Calculated properties

| compound | symmetry | system | functional | remark | result |
|---|---|---|---|---|---|
| orthorhombic Y3Ge5 | - | - | phonons alone in r2SCAN, at 300 K | - | electronic mean free path ℓ at T = 300 K calculated with r²SCAN 3.0 nm |
| LiTl2Er2W4O16 | P1, no. 1 | - | r2SCAN+U | - | crystal density 8.93 g/cm3; ΔE vs. competing phases 63 meV atom⁻¹ |
| HfTi4N4 | I4/m, no. 87 | (001) surface | the study of adsorption in HSE06+D4 (starting from r2SCAN's structures) | - | adsorption energy ΔE_H calculated with HSE06+D4 -0.64 eV; ΔE_ads(OH) at the HSE06-D4 level -1.67 eV; difference in adsorption energies (H minus OH) at the HSE06-D4 level 1.03 eV |
| Ti6AlC4 | Cmcm, no. 63 | (130) surface | r²SCAN | - | surface formation energy 1.93 J m-2 |
| Co(ClO4)2 | R-3 | - | HSE | - | calculated smallest direct band-gap energy Eg,dir 4.99 eV |
| α-Zn2V2O7 | - | neutral vanadium vacancy | r²SCAN | - | change in total cell magnetization due to one vacancy 1 μB |
| Ag16Al8B8TeS31 | P1, no. 1 | - | B3LYP | - | volume per atom 19.8 Å^3/atom |
| Zr2CuAl5 | Pbam | - | r²SCAN | - | calculated band gap 0.00 eV |
| NdTaO4 | C2/c, no. 15 | - | HSE | 4f levels left out | calculated smallest direct band-gap energy Eg,dir 5.88 eV |
| Mn2In2Ge | P-3m1, no. 164 | (001) surface | r²SCAN | - | work function 4.21 eV |
| LaMgNi2Si2 | P-3m1, no. 164 | - | r²SCAN | - | calculated band gap 0.00 eV |
| Mg2Co3Si | R-3m, no. 166 | (02-21) surface | r²SCAN | - | work function 4.20 eV |
| Be2Si2AsP3 | C2 | - | HSE | - | formation enthalpy -0.41 eV/atom |
| Mg2CuZn | Fm-3m | (110) surface | r²SCAN | on (110), C next to Mg, H to Cu | DFT-r2SCAN energy of side-by-side CH4 dissociation products 0.39 eV |
| La3SmFe4O12 | Pm, no. 6 | - | r2SCAN+U | 4f moments left out | maximum local magnetic moment 3.93 μB; magnetization 0.00 T; energy change from FM to the most stable non-FM ordering -233 meV per magnetic atom |
| skippenite (Bi2TeSe2) | - | molybdenum on the bismuth site | the study of a defect in HSE06 (with r2SCAN+rVV10's lattice and size correction) | - | depth of the defect donor level from the conduction band edge (HSE06 hybrid functional) 0.91 eV; HSE06 energy separation between the deepest defect level and the nearest band edge 0.25 eV |